Simulation summary

Calculations on BaBiO₂Cl (space group Cmcm, #63) with r2SCAN+rVV10 yield a formation energy of -2.31 eV atom⁻¹.
With the study of doping limits (r2SCAN, against HSE06's band edges), we obtain for HfTiO₄ (space group P2₁2₁2, #18) an upper limit of the Fermi level under n-type doping, measured down from the CBM of -0.28 eV, an E_pin(p-type) − E_VBM of 1.83 eV and a lesser of the p-type doping limit above EV and the n-type doping limit below EC of -0.28 eV.
Calculations on SrLaTa₂O₃N₃ (space group P1, #1) with r²SCAN yield a G-modulus of 94 GPa and a modulus of elasticity of 237 GPa.
With RPBE, we obtain for a (1 1 0)-oriented surface of Fe₂Ni₅Ga (space group Fmmm, #69) a RPBE-calculated hydrogen adsorption energy ΔE_H* of -0.49 eV, an OH adsorption energy using the revised PBE functional of Hammer, Hansen and Nørskov of -0.21 eV and an energy of adsorption of H minus that of OH using the Hammer–Hansen–Nørskov revised PBE (RPBE) functional of -0.29 eV.
With r2SCAN+D4, we obtain for Ti₂SbTe₂ (space group R3̄m, #166) a net magnetization of 0.00 Bohr magnetons per atom.
Calculations on Mg17Al11Si (space group Cm) with r²SCAN yield a formation energy of -0.01 eV atom⁻¹.
Calculations on CuIn₃Se₅ (space group P1, #1) (temperature: 300, carriers: electrons, doping: 19) with r²SCAN yield an electron mobility μe at 300 K along the second-highest-mobility axis (AMSET) of 642 cm²/Vs, a POP share of the total electron scattering rate at 300 K (pure crystal) of 97 %, a Fröhlich scattering rate for electrons in the pristine material at 300 K of 23.5 per ps, an electron drift mobility μ computed using AMSET at a carrier density of 10¹⁹ cm⁻³ and 300 K of 545 cm²/Vs, an AMSET n-type conductivity at 300 K for n = 10¹⁹ cm⁻³ of 873 S/cm and a peak n-type thermoelectric power factor S²σ at 300 K along the most favorable axis, from AMSET of 7.3 μW/(cm K²).
Calculations on KLiF2 (space group C2/c) with r2SCAN+rVV10 yield a bulk modulus B0 of 38 GPa.
Calculations on Bi₂₄TcAs₇S₄₈ (space group P1, #1) with r2SCAN+rVV10 (remark: the magnetic order is undecided) yield a site magnetic moment (max.) of 1.21 Bohr magnetons, a Js of 0.01 T and a min(E_non-FM) − EFM of -1 meV per magnetic atom.
With r²SCAN, we obtain for a (0001)-oriented surface of ZrCu₂P₂ (space group P3̄m1, #164) a workfunction of 4.52 eV.
With r2SCAN+rVV10, we obtain for Bi₅Cu₄S₁₀ (space group C2/m, #12) a formation energy of -0.38 eV atom⁻¹.
With r²SCAN, we obtain for Ti₂TaSi₆ (space group C222, #21) a net magnetization of 0.00 Bohr magnetons per atom.
With the study of doping limits (r2SCAN+rVV10, against HSE06's band edges), we obtain for MgHg₂Cd₂Te₅ (space group I4̄m2, #119) an upper limit of the Fermi level under n-type doping, measured down from the CBM of -0.11 eV and an E_pin(p-type) − E_VBM of -0.05 eV.
With r2SCAN+U, we obtain for the point defect V_Mo⁰ in Sc₃MoO₆ (space group R3̄, #148) a net magnetic moment of the vacancy supercell relative to the pristine supercell of 2 Bohr magnetons.
With r2SCAN+rVV10, we obtain for the point defect V_Ag⁰ in Ag₂HgSnTe₂Se₂ (space group C2, #5) a net magnetic moment of the vacancy supercell relative to the pristine supercell of 0.00 Bohr magnetons.
With r²SCAN, we obtain for Y₁₆CdSi₃₁ (space group Fmm2, #42) (no spin) a volumetric mass density of 4.31 g/cc, an atomization energy per atom of 4.96 eV atom⁻¹ and a DOS at EF of 0.511 per eV per atom.